First-principles data

LiRh2P [Fm-3m]
functional: r2SCAN
volume: 12 Å³/atom

H4 Na3 Pt1 [#47]
functional: PBEsol
volume: 13 Å³/atom

As1 Ra1 S3 [#14]
functional: r2SCAN+rVV10
energy of formation: -1.1 eV/atom

Ag2 Sr1 [#74]
functional: phonons alone in PBEsol, at 300 K
mean free path of electrons at 300 K: 20.4 nm

KLiS [P4/nmm]
functional: r2SCAN
volume: 22 Å³/atom

thallium oxalate [#14]
functional: r2SCAN+rVV10
net moment: 0.0 μB/atom

Ga1 Mg1 Pt1 [#62]
functional: r2SCAN
energy of formation: -0.8 eV/atom

Br6 Cu1 Rb2 Rh1 [#87]
functional: r2SCAN, of the electrons alone
birefringence: 0.826
refractive index: 3.008